formula & symmetry & system & theory & distance from the Sc atom to its nearest neighbour, Sb (charge 0) [Å] & displacement of the Sc atom from the lattice site (charge 0) [Å] \\
\hline
zinc-blende InSb & F-43m, No. 216 & Sc$_\text{In}$ defect & DD-RSH-CAM & 2.83 & 0.13 \\